Calculations on the decomposition of AlH(CH₃)₂* to Al(CH₃)₂* + H* over aluminum-terminated Al₃Ta(110) with preadsorbed bromine (7.2 atoms/nm²) (periodic surface cell of 1.4 square nanometres) with RPBE//rev-vdW-DF2 (remark: the surface itself rearranges; the layer rearranges into a lower form than its reference; the layer has a lower arrangement that the search missed; the barrier may be too high, as the path starts above the reactants' lowest state; the saddle has no imaginary mode on a rigid slab; counts from the reactant's rearranged layer; the top may be too high, as its layer is in a higher form than the reactant's; may include a further rebuilding of the surface) yield an activation barrier from the adsorbed reactant of 1.53 eV.
Calculations on the reaction Co(iPr-dad)2* → Co(CH3CH(CH3)NCHCNCH(CH3)CH3)(iPr-dad)* + H* on Si-terminated CoSi2(111) precovered with 5.4 Cl per nm² (1.49 nm² cell, iPr-dad: 1,4-diisopropyl-1,4-diazabutadiene) with RPBE//rev-vdW-DF2 (remark: the barrier may be too high, as the path starts above the reactants' lowest state; the reactant is unbound in this method, so this means little) yield an activation barrier from the adsorbed reactant of 1.08 eV.
Calculations on the bond-breaking step Al(C₂H₅)I* → AlI* + C₂H₅* on η2-CuAl(001) (b < c < a) terminated in Al/Cu with RPBE//rev-vdW-DF2 yield an activation barrier from the adsorbed reactant of 0.74 eV.
Calculations on surface decomposition of AlF₂I* to AlF₂* + I* on the Al termination of Ni₂Al₃(10-11) with r²SCAN+rVV10//rev-vdW-DF2 (remark: the same calculation in rev-vdW-DF2 missed its lab check) yield an activation barrier from the adsorbed reactant of 0.33 eV and an energy of the transition state relative to the gas-phase reactant of -2.55 eV.